DFT results

With optB86b-vdW, we obtain for a parallel bilayer of GaSe-type AlSe in AbbA BccB stacking (sites lettered from the bottom, anions in capitals) (remark: not checked against measurements) a potential step (top vacuum minus bottom vacuum) of -1.1 mV, an in-plane rigid-layer mode frequency of 14.9 cm^-1, a LB mode frequency (rigid-layer approximation) of 29.8 cm^-1 and an interlayer electrostatic potential difference (top minus bottom, averaged over each layer's atoms) of -2.1 mV.

With HSE06 ΔSCF on r²SCAN geometries, we obtain for a defect pair of silicon at the lanthanum position and an oxygen-site vacancy (Si_{La}–V_{O}) in hexagonal La2O3 (No. 164) (charge +1, on the O site with 4 La at 2.37 to 2.45 Å, atom: Si with 3 O at 1.71 to 1.74 Å, part of the defect) (remark: such values missed their lab check; the frozen core may make Si's shifts 10 to 20% too large) a Si 2p core-level binding energy shift relative to substitutional Si on the La site in charge state +1 of -1.23 eV.